Computed values

Compound  Space group  Case  Method  Remark  Result
Al(N(CH3)2)Cp adsorbed on Al-terminated Ni2Al3(10-11)  -  -  r2SCAN+rVV10//rev-vdW-DF2  the same calculation in rev-vdW-DF2 missed its lab check  formation energy (against Al(s), CH4(g), NH3(g) and H2(g)) 6.27 eV
polar orthorhombic (Pca21) Hf0.5Zr0.5O2 with Se on 1.56% of the anion sites  -  stress-free, one quasi-random Hf16Zr16O63Se cell, uniform polarization reversal with the polar and spacer layers swapping roles  r2SCAN+rVV10  -  mean travel of the anions relative to the cations 0.545 Å; effective charge of an anion over its travel -1.96 e
wurtzite BeO  P63mc  interstitial Ta, in the growth that favours it most, with chemical potentials relative to the elements of 0 eV for Ta  r2SCAN with HSE06 band edges  a lower state may be missing; not converged with the cell's size; not checked against measurements  formation energy with Fermi level at valence band top (charge -2) 30.72 eV
gallium(III) phosphide (GaP)  -  pair made of a Te-for-P substitution and a Ga vacancy, charge -1, spin 1/2, about Cs symmetry, nucleus: P with 4 Ga at 2.36 to 2.38 Å, 3.79 Å from the atom with the most spin, mean of 2 alike  HSE06  the isotropic part lacks core polarization  isotropic ³¹P hyperfine coupling a 42.3 MHz; axial ³¹P hyperfine coupling b (A∥ = a + 2b) 18.0 MHz